Zr3Bi in I-4 was studied in DFT-r2SCAN, where its bulk modulus equals 101 GPa.